Computed values

Crystal & System & Method & Remark & Kinetic energy E$_k$ of Xe after scattering from the surface [eV] & Fraction of incident energy retained by the reflected Xe [%] & off-normal exit angle of the reflected Xe projectile [°] & Scattering angle θ of reflected xenon (from the direction of incidence) [°] \\
\hline
bare Pt(111) & one impact of a neutral 6.8 eV Xe atom, incident at 30° from the normal, on a line that passes 1.18 Å from Pt at the top and 1.58 Å from Pt at the top, slab at 0 K & r²SCAN molecular dynamics & not checked against measurements; one trajectory, not a mean & 2.59 & 38.1 & 49 & 104 \\